Calculated properties

r²SCAN predicts that Au diffusion along the Σ11 symmetric tilt grain boundary of fcc Ir with boundary plane (113) and tilt axis [11̄0] (remark: this method missed its lab check) has a ΔE_seg (reference: most stable solute site in bulk Ir, negative = segregation favored) of -0.43 eV.